With r2SCAN meta-GGA, we obtain for a neutral Al vacancy (site 3 of 3) in NbRu5NiAl5 (I-4m2) (24-atom cell) an average outward displacement of the defect's nearest neighbors of -0.042 angstrom and a maximum host-atom displacement of 0.086 angstrom.